Computed values

Formula; Space group; System; Method; Work function φ [eV]
Ti2MoGe6; C222; (001) surface; r2SCAN meta-GGA; 4.0
Mn5Fe5Si6; Amm2; (110) surface, no spin; r2SCAN meta-GGA; 4.9
Ca₂Al₃Ge(02-21) slab; R-3m, no. 166; -; r2SCAN meta-GGA; 3.5
Zr₂Ni₇(26-1) slab; C2/m, no. 12; nonmagnetic calculation; r2SCAN meta-GGA; 4.0
Y₄SiN₃(21-30) slab; P6₃/mmc, no. 194; -; r2SCAN meta-GGA; 2.2
Pd₅PbSi(113) slab; P4/mmm, no. 123; -; r2SCAN meta-GGA; 4.5
Bi2SbSe; R-3m; (01-15) surface; r2SCAN+rVV10; 4.5
Y₅Ag₂Si₂(100) slab; Cmce, no. 64; -; r2SCAN meta-GGA; 3.9